First-principles data

According to rev-vdW-DF2, the reaction CH4* → CH3* + H* on Ru(10-15) precovered with 7.4 CH3 per nm² (1.35 nm² cell) has a d(C–H) at the transition state for the bond being cleaved of 1.55 angstrom, an absolute value of the transition-state imaginary frequency, frozen slab of 948 cm^-1, a net charge on the adsorbate at the saddle point (Bader partitioning) of -0.20 e and a zero-point energy correction to the forward activation energy of -0.13 eV.